PBE0-D3(BJ)//ωB97X-D3(BJ) predicts that the gas-phase dissociative ionization e⁻ + SnMeBr3 → SnMeBr2 + Br⁺ + 2 e⁻ (remark: not checked against measurements) has a reaction threshold energy from thermochemistry at 0 K of 14.92 eV.
PBE0-D3(BJ)//ωB97X-D3(BJ) gives the electron-attachment-induced fragmentation of vapor-phase MoO$_{2}$Cl into MoO$_{2}$⁻ and neutral Cl (remark: not checked against measurements) a reaction threshold energy from thermochemistry at 0 K of 2.47 eV.
r²SCAN-D4//ωB97X-D3(BJ) predicts that the gas-phase ion-pair formation e⁻ + GeCl(OEt) → GeCl⁻ + OEt⁺ (rearranged) + e⁻ (remark: not checked against measurements) has a reaction threshold energy from thermochemistry at 0 K of 8.80 eV.
r²SCAN-D4//ωB97X-D3(BJ) gives the dissociative (e,2e) reaction of gas-phase BrNO leading to neutral NO and the Br⁺ ion (remark: not checked against measurements) a reaction threshold energy from thermochemistry at 0 K of 13.33 eV.
r²SCAN-D4//ωB97X-D3(BJ) predicts that the gas-phase dissociative electron attachment e⁻ + ZrCl3(Me-amd) → ZrCl2(Me-amd) + Cl⁻ (Me-amd: N,N'-dimethylacetamidinato) (remark: not checked against measurements) has a reaction threshold energy from thermochemistry at 0 K of 1.22 eV.
B2GP-PLYP-D3(BJ)//ωB97X-D3(BJ) gives the gas-phase dissociative ionization e⁻ + BCl → B + Cl⁺ + 2 e⁻ (remark: not checked against measurements) a reaction threshold energy from thermochemistry at 0 K of 18.02 eV.
CCSD(T)//ωB97X-D3(BJ) gives the gas-phase dipolar dissociation e⁻ + PCl → P⁺ + Cl⁻ + e⁻ (remark: not checked against measurements) a reaction threshold energy from thermochemistry at 0 K of 10.15 eV.
r²SCAN-D4//ωB97X-D3(BJ) predicts that formation of the CO⁺ fragment ion via e⁻ + Ir(CO) → Ir + CO⁺ + 2e⁻ in the gas phase (remark: not checked against measurements) has a reaction threshold energy from thermochemistry at 0 K of 16.97 eV.
B2GP-PLYP-D3(BJ)//ωB97X-D3(BJ) predicts that the gas-phase dissociative ionization e⁻ + GaMe(PH3) → Ga(PH3) + CH3⁺ + 2 e⁻ (remark: not checked against measurements) has a reaction threshold energy from thermochemistry at 0 K of 12.30 eV.
PBE0-D3(BJ)//ωB97X-D3(BJ) gives the gas-phase dissociative electron attachment e⁻ + EtCOOH → CH3CH2CO + OH⁻ (parent molecule: propionic acid) (remark: not checked against measurements) a reaction threshold energy from thermochemistry at 0 K of 3.03 eV.
PBE0-D3(BJ)//ωB97X-D3(BJ) gives the gas-phase dissociative ionization e⁻ + SiHMeCl2 → SiHCl2⁺ + CH3 + 2 e⁻ (remark: not checked against measurements) a reaction threshold energy from thermochemistry at 0 K of 11.71 eV.
ωB97M-V//ωB97X-D3(BJ) predicts that the gas-phase ion-pair formation e⁻ + AsO2(OH) → AsO(OH)⁺ + O⁻ + e⁻ (remark: not checked against measurements; unsure, as CCSD(T) disagrees) has a reaction threshold energy from thermochemistry at 0 K of 11.72 eV.
B2GP-PLYP-D3(BJ)//ωB97X-D3(BJ) predicts that the gas-phase dissociative electron attachment e⁻ + Rh(acac)(C2H4)2 → Rh(C2H4)2⁻ + acac (acac: acetylacetonato) (remark: not checked against measurements) has a reaction threshold energy from thermochemistry at 0 K of 2.66 eV.
ωB97M-V//ωB97X-D3(BJ) predicts that the dissociative (e,2e) reaction of gas-phase GeFBr$_{3}$ leading to neutral GeFBr$_{2}$ and the Br⁺ ion (remark: not checked against measurements) has a reaction threshold energy from thermochemistry at 0 K of 14.78 eV.
CCSD(T)//ωB97X-D3(BJ) predicts that dissociative ionization of gaseous InF$_{2}$(OH) to InF$_{2}$⁺ + OH + 2e⁻ by electron impact (remark: not checked against measurements) has a reaction threshold energy from thermochemistry at 0 K of 12.50 eV.
ωB97M-V//ωB97X-D3(BJ) gives the DEA reaction of an isolated In(NCO) molecule yielding In⁻ and neutral NCO (remark: not checked against measurements; an atom's spin-orbit lowering may be too small) a reaction threshold energy from thermochemistry at 0 K of 3.89 eV.
PBE0-D3(BJ)//ωB97X-D3(BJ) gives the dissociative (e,2e) reaction of gas-phase GeH$_{2}$I$_{2}$ leading to neutral GeH$_{2}$I and the I⁺ ion (remark: not checked against measurements) a reaction threshold energy from thermochemistry at 0 K of 13.08 eV.
PBE0-D3(BJ)//ωB97X-D3(BJ) gives the gas-phase dissociative ionization e⁻ + Ir(OMe)3 → Ir(OMe)2 + OCH3⁺ (rearranged) + 2 e⁻ (remark: not checked against measurements; a ground state's spin is unsure) a reaction threshold energy from thermochemistry at 0 K of 10.06 eV.
PBE0-D3(BJ)//ωB97X-D3(BJ) gives the gas-phase dissociative ionization e⁻ + Si(CF3)Cl3 → SiCl3⁺ + CF3 + 2 e⁻ (remark: not checked against measurements) a reaction threshold energy from thermochemistry at 0 K of 11.32 eV.
B2GP-PLYP-D3(BJ)//ωB97X-D3(BJ) predicts that the gas-phase dissociative ionization e⁻ + B(OiPr)3 → B(OiPr)2⁺ + OiPr + 2 e⁻ (remark: not checked against measurements) has a reaction threshold energy from thermochemistry at 0 K of 11.26 eV.
B2GP-PLYP-D3(BJ)//ωB97X-D3(BJ) gives the gas-phase dissociative ionization e⁻ + Ni(CO)2(NCMe) → Ni(CO)(NCMe) + CO⁺ + 2 e⁻ (NCMe: acetonitrile) (remark: not checked against measurements) a reaction threshold energy from thermochemistry at 0 K of 15.52 eV.
ωB97M-V//ωB97X-D3(BJ) predicts that the gas-phase dissociative ionization e⁻ + tBuOH → CH3C(CH2)(CH3)OH⁺ (rearranged) + H + 2 e⁻ (parent molecule: tert-butanol) has a reaction threshold energy from thermochemistry at 0 K of 10.09 eV.
CCSD(T)//ωB97X-D3(BJ) predicts that the gas-phase dissociative electron attachment e⁻ + InCl(NMe2) → InCl + NMe2⁻ (remark: not checked against measurements) has a reaction threshold energy from thermochemistry at 0 K of -0.02 eV.
ωB97M-V//ωB97X-D3(BJ) gives dissociative electron attachment to gas-phase IrH(CO)$_{3}$ producing IrH(CO)$_{2}$⁻ and CO (remark: not checked against measurements) a reaction threshold energy from thermochemistry at 0 K of 0.35 eV.
B2GP-PLYP-D3(BJ)//ωB97X-D3(BJ) predicts that the gas-phase dissociative electron attachment e⁻ + SiFBr3 → SiFBr2 + Br⁻ (remark: not checked against measurements) has a reaction threshold energy from thermochemistry at 0 K of 0.64 eV.
ωB97M-V//ωB97X-D3(BJ) gives the gas-phase dissociative ionization e⁻ + PhCN → C7H4N⁺ (SMILES N#Cc1[c]cccc1) + H + 2 e⁻ (parent molecule: benzonitrile) a reaction threshold energy from thermochemistry at 0 K of 13.79 eV.
PBE0-D3(BJ)//ωB97X-D3(BJ) predicts that dissociative electron attachment to gas-phase Fe(CO)$_{2}$(NO) producing Fe(CO)$_{2}$⁻ and NO (remark: not checked against measurements; a ground state's spin is unsure) has a reaction threshold energy from thermochemistry at 0 K of 1.20 eV.
B2GP-PLYP-D3(BJ)//ωB97X-D3(BJ) gives dissociative electron attachment to gas-phase BCl(OH$_{2}$) yielding Cl⁻ and B(OH$_{2}$) (remark: not checked against measurements) a reaction threshold energy from thermochemistry at 0 K of 1.57 eV.
PBE0-D3(BJ)//ωB97X-D3(BJ) predicts that dissociative electron attachment to gas-phase RuH$_{2}$ yielding H⁻ and RuH (remark: not checked against measurements) has a reaction threshold energy from thermochemistry at 0 K of 1.92 eV.
CCSD(T)//ωB97X-D3(BJ) predicts that the gas-phase dissociative ionization e⁻ + MoFCl → MoF + Cl⁺ + 2 e⁻ (remark: not checked against measurements) has a reaction threshold energy from thermochemistry at 0 K of 16.95 eV.
r²SCAN-D4//ωB97X-D3(BJ) predicts that the gas-phase dissociative ionization e⁻ + CoCp(C2H4)2 → CoCp(C2H4) + C2H4⁺ + 2 e⁻ (remark: not checked against measurements; the double hybrid and the other functionals disagree) has a reaction threshold energy from thermochemistry at 0 K of 11.23 eV.
CCSD(T)//ωB97X-D3(BJ) gives the gas-phase ion-pair formation e⁻ + OsI → Os⁺ + I⁻ + e⁻ (remark: not checked against measurements; includes a large, rough spin-orbit shift) a reaction threshold energy from thermochemistry at 0 K of 7.61 eV.